DFT results

r2SCAN run on AlTi (P4/mmm, tetragonal), γ-line for a rigid shift of 1/2[1-10] on the (111) plane, under 2% tensile biaxial strain in the plane finished: slip vector length = 2.868 Å
HSE06 on r²SCAN geometries run on Fd-3m Ge_(1−x)In_x with x = 1.56% (6.8×10²⁰ substitutional In atoms per cm³), periodic array of neutral dopants, at the undoped r2SCAN lattice, no spin-orbit coupling, conduction band edge taken at L (remark: this method missed its lab check; the band edge that is followed isn't the host's outermost in this method) finished: calculated change in the band gap on doping (between the host-like band edges) = -0.092 eV
RPBE//rev-vdW-DF2 run on Ti3P-type Nb3Si (P42/n, tetragonal) finished: formation energy = -0.44 eV per atom
PBE0-D3(BJ) run on gas-phase reaction Ga(acac)3 + NH3 → Ga(NH2)(acac)2 + Hacac, acac: acetylacetonato (remark: not checked against measurements) finished: reaction enthalpy at 298 K = 79.3 kJ/mol, reaction entropy at 298 K and 1 bar = 67 J/(mol K)
r²SCAN+rVV10 run on chlorine adatom on a clean nickel (111) surface, coverage 1.20 per nm² finished: deformation energy of the surface = 0.09 eV, interaction energy of the deformed adsorbate and surface = -4.00 eV, nonlocal dispersion term of the adsorption energy = -0.18 eV, zero-point energy change on adsorption = 0.03 eV, highest harmonic wavenumber of the adsorbate = 299 cm-1
RPBE//rev-vdW-DF2 run on the reaction Mo((CH3)3CN)2(N(CH3)2)2* → Mo((CH3)3CN)(N(CH3)2)2* + (CH3)3CN* on Mo(110) precovered with 3.4 N(CH3)2 per nm², 1.75 nm² cell (remark: the reactant is unbound in this method, so this means little) finished: activation barrier from the adsorbed reactant = 5.35 eV
HSE06 ΔSCF on r²SCAN+rVV10 geometries run on hydroxylated wurtzite ZnO(0001) (5.6 bridging OH/nm²), O atom (in CH4InO; bonded to H and In, and to Zn of the surface) of the adsorbed product of the step O-InMe2* + H2O → O-InMe(OH)* + CH4 (earlier: InMe3 binds at O-H and loses Me as CH4), coverage 0.92 per nm² (remark: not checked against measurements; the slab has an unscreened polarization field; the product may have lower forms) finished: core-level O 1s binding-energy shift (relative to O bonded to 2 H in gaseous H2O) = -5.21 eV
r2SCAN run on indium-doped wurtzite Al0.75Sc0.25N (12.5% of cation sites), stress-free, one quasi-random Al30Sc12In6N48 cell finished: longitudinal sound speed along c at open circuit = 8.45 km/s
transition-state theory on HSE06-D3(BJ)//r²SCAN+rVV10 run on amorphous TiO2 with 4.1 OH per nm², reaction [C5H5N]H* + HfCl4 → [C5H5N]HfCl3* + HCl at a full inhibitor layer of pyridine (bound by pyridine + H* → C5H6N*; 1.4 per nm²), 1.46 nm² cell, gas at 10 Pa (remark: not checked against measurements; a lower path may exist; an unconfirmed saddle; one patch of a glass that a learned potential made; the reference layer relaxed to a lower form; with estimated vibrations) finished: log10 of the net rate per site in s⁻¹, ignoring competing reactions (150 °C) = -6.9, log10 of the net rate per site in s⁻¹, ignoring competing reactions (250 °C) = -3.0, log10 of the net rate per site in s⁻¹, ignoring competing reactions (350 °C) = -0.6
RPBE//r²SCAN+rVV10 run on clean Si(001)-2×1, with one Sn atom in the nearest like top site that isn't bonded to the site, reaction PH3(g) → PH2* + H* (dissociative adsorption) at the two atoms of one dimer (bare Si and bare Si), 2.36 nm² cell (remark: not checked against measurements; the adsorbed state is at another site) finished: adsorption energy before reaction (negative if bound) = -0.80 eV
r²SCAN + spin-orbit coupling run on LaIr2Ge2 (P4/nmm), r2SCAN structure finished: product ρλ of resistivity and mean free path (constant mean free path, along a) = 12.8 ×10⁻¹⁶ Ω m², product ρλ of resistivity and mean free path (constant mean free path, along c) = 57.0 ×10⁻¹⁶ Ω m², product ρλ of resistivity and mean free path (constant mean free path, from the conductivity's mean over directions) = 17.2 ×10⁻¹⁶ Ω m²
TASK run on interstitial hydrogen close to the interface of m-ZrO2(001) with amorphous SiO2, 6.3 Å into the amorphous SiO2 from interface 1, bonded to 1 O at charge +1, bonded to 1 Si at charge -1 (remark: one site in one model; a metastable level in HSE06; its depth differs with its charge; the same calculation in HSE06 missed its lab check) finished: transition level above valence band of monoclinic ZrO2 (0/-1) = 2.52 eV
rev-vdW-DF2//r²SCAN+rVV10 run on atomic Cl adsorbed on 4H-SiC(0001), with one OH on each top Si atom, coverage 1.02 per nm² (remark: not checked against measurements; a self-trapped state could be lower; the gap nearly closes, so it's sensitive to the cell and method; an idealized termination) finished: adsorption energy (negative if bound) = -0.57 eV, adsorption energy (against half a free Cl2 molecule) = 0.84 eV
a collision-limit estimate on CCSD(T)//PBE0-D3(BJ) run on gas-phase reaction Co(MeCp)(chd) → Co(MeCp) + chd, chd: 1,3-cyclohexadiene (remark: not checked against measurements; a large T1 diagnostic; the program warned about an electronic state) finished: log10 of an upper bound on the high-pressure rate constant in s⁻¹ (200 °C) = -16.9, log10 of an upper bound on the high-pressure rate constant in s⁻¹ (300 °C) = -10.3, log10 of an upper bound on the high-pressure rate constant in s⁻¹ (400 °C) = -5.7
transition-state theory on rev-vdW-DF2//r²SCAN+rVV10 run on amorphous SiO2 with 4.1 OH/nm², reaction O-H* + HfCp(OMe)3 → O-Hf(OMe)3* + CpH (HfCp(OMe)3 = (cyclopentadienyl)trimethoxohafnium), 1.45 nm² cell, gas at 10 Pa (remark: this method missed its lab check on sticking probabilities; one patch of a glass that a learned potential made; the adsorbed and transition states count from slightly different forms of the surface; the reference surface relaxed to a lower form; the slab has a lower form; with estimated vibrations) finished: log10 of the net rate per site in s⁻¹, ignoring competing reactions (150 °C) = -4.3, log10 of the net rate per site in s⁻¹, ignoring competing reactions (250 °C) = -4.6, log10 of the net rate per site in s⁻¹, ignoring competing reactions (350 °C) = -4.7, log10 of the net rate per site in s⁻¹, ignoring competing reactions (450 °C) = -4.8
r²SCAN+rVV10 run on calcium-doped wurtzite Zn0.67Mg0.33O (4.17% of cation sites), stress-free, one quasi-random Zn30Mg16Ca2O48 cell (remark: not checked against measurements) finished: lattice constant a = 3.264 Å, lattice constant c = 5.159 Å
r²SCAN+rVV10 run on Zn/W co-substituted wurtzite AlN with cation-site fractions of 25% Zn and 8.33% W, stress-free, one quasi-random Al32Zn12W4N48 cell (remark: the gap is narrow, which makes responses unsure) finished: longitudinal sound speed along c at open circuit = 8.24 km/s
PBE0-D3(BJ)//ωB97X-D3(BJ) run on gas-phase dissociative ionization e⁻ + Mo(NtBu)2Me2 → Mo(NtBu)2Me + CH3⁺ + 2 e⁻ (remark: not checked against measurements) finished: thermochemical threshold energy at 0 K = 12.92 eV
PBEsol + harmonic transition-state theory on rescaled r²SCAN geometries and vibrations run on ScAl3 (Pm-3m, cubic), P_i migration, under 1 bar each of PH3 and H2, as if the solution stayed dilute and no compound formed (remark: not checked against measurements) finished: log10 of the permeability in atoms/(m s) (100 °C) = -22.9, log10 of the permeability in atoms/(m s) (400 °C) = -2.3, log10 of the permeability in atoms/(m s) (800 °C) = 7.3
rev-vdW-DF2 run on cyclo[C(CC)CHCHCHCHCH]* → cyclo[C(CC)CCHCHCHCH]* + H* on Ru(10-15) finished: C-H distance in the transition state (breaking bond) = 1.52 Å, magnitude of the transition state's imaginary frequency (rigid slab) = 813 cm-1, net Bader charge on the adsorbate in the transition state = -1.24 e, zero-point correction to the forward barrier = -0.14 eV
ωB97M-V//ωB97X-D3(BJ) run on gaseous W(CO)(NH3)⁻, quartet, anion of: ammine(carbonyl)tungsten (remark: the doublet is spin-contaminated, so the true gap may differ much; spin-contaminated) finished: electronic energy of the doublet relative to the quartet = 0.38 eV
r²SCAN ΔSCF run on amorphous In-Ga-Zn oxide (In:Ga:Zn = 1:1:4), Zn atom (neighbours O at 1.91, 2.02 and 2.03 Å; H at 1.67 Å; nearest metal Zn at 2.86 Å; 1.67 Å from the defect) at an O vacancy holding two H (charge 0; as two H on metals; the missing O was bonded to 1 Ga and 2 Zn; nearest metals Zn at 1.8 Å, Zn at 1.9 Å, Ga at 2.4 Å, Zn at 3.3 Å and Ga at 3.3 Å) (remark: not checked against measurements; a learned potential made the glass) finished: core-level Zn 2p binding-energy shift (relative to its element's mean in the defect-free film) = 0.48 eV
r²SCAN with half a core hole run on InGaZnO4 in the amorphous state, O atom (of a hydroxyl; neighbours Ga at 1.96 Å (which has 5 O), Zn at 2.12 Å (4 O), In at 2.40 Å (5 O); H at 0.996 Å; 1.0 Å from the defect) at interstitial H (charge +1; as a hydroxyl; nearest metals Ga at 2.5 Å, Zn at 2.6 Å, Zn at 2.7 Å, In at 2.7 Å and Zn at 3.1 Å), 1 eV broadening, energy scale calibrated to ZnO's measured peak (remark: not checked against measurements; a learned potential made the glass) finished: peak cross-section of the O K-edge absorption (1st of 3 peaks) = 0.93 Mb, peak cross-section of the O K-edge absorption (2nd of 3 peaks) = 1.48 Mb, peak cross-section of the O K-edge absorption (3rd of 3 peaks) = 0.53 Mb
r²SCAN+rVV10 on rev-vdW-DF2 geometries run on Si(111), with one H on each top Si atom, ordered monolayer of the alkene C20H40 (Si-H* + R-CH=CH2 → Si-CH2CH2R*, R = octadecyl), 5.21 molecules per nm², 2 per cell (remark: this kind of calculation missed its lab check; such changes were mostly too negative) finished: change in work function on coating (the step in the vacuum level, with no band bending) = -0.92 eV
r2SCAN run on C (Fd-3m), Lomer edge dislocation, Burgers vector 1/2⟨110⟩, line along ⟨110⟩, glide plane (001), core structure: 5/7 ring, dipole array with cores 12 Å apart (remark: not checked against measurements; the crystal between the cell's cores is strongly sheared) finished: shortest C-C bond (at the core) = 1.44 Å, longest C-C bond (at the core) = 1.79 Å
DD-RSH-CAM + a hydrogenic model with r²SCAN's band mass run on cubic TiSrO3 (Pm-3m, cubic), As_Sr defect finished: transition level above valence band (+1/0) = 4.27 eV, transition level below conduction band (+1/0) = 0.00 eV
LDA run on Sc-substituted wurtzite AlN (25% of all cation sites) with substitution limited to every second c-plane cation layer, stress-free, Al36Sc12N48 cell, single domain finished: elastic constant C11 = 327 GPa, elastic constant C12 = 145 GPa, elastic constant C13 = 133 GPa, elastic constant C33 = 254 GPa, elastic constant C44 = 93 GPa
rev-vdW-DF2 run on CH3N adsorbed on Al/Ir-terminated IrAl(110) (remark: this method missed its lab check) finished: formation energy (against CH4(g), NH3(g) and H2(g)) = 0.68 eV
optB88-vdW//rev-vdW-DF2 run on Ni(CH2CHCH2)(ads) on NiSi(111) with Ni/Si termination (remark: the same calculation in rev-vdW-DF2 missed its lab check) finished: formation energy (against Ni(s), CH4(g) and H2(g)) = 1.24 eV
r2SCAN run on monoclinic Ga2O3, H_i defect, charge +1 finished: Bader charge of O (one atom 1.1 Å from the defect's centre) = -1.32 e, Bader charge of O (one atom 1.4 Å from the defect's centre) = -1.30 e, Bader charge of Ga (mean over 2 atoms 2.4 Å from the defect's centre) = 1.91 e, Bader charge of Ga (mean over 2 atoms 2.5 Å from the defect's centre, the lower in value of 2 sorts there) = 1.90 e, Bader charge of Ga (one atom 2.5 Å from the defect's centre, the higher in value of 2 sorts there) = 1.99 e, Bader charge of O (mean over 4 atoms 2.6 Å from the defect's centre) = -1.31 e
PBEsol ΔSCF on r²SCAN+rVV10 geometries run on bare, unpassivated (100) TiN, C atom (bonded to O and Mo; one of 5 alike) of intact adsorbed Mo(CO)6, coverage 0.86 per nm² (remark: its lab check passed, but had no case like this; a charge-transfer final state, so the main line may lie higher) finished: core-level C 1s binding energy (from the Fermi level, calibrated to one measured line) = 286.55 eV
ωB97M-V//ωB97X-D3(BJ) run on electron-induced dipolar dissociation of gaseous CF2I2 into F⁻ and CFI2⁺ (remark: not checked against measurements) finished: thermochemical threshold energy at 0 K = 9.10 eV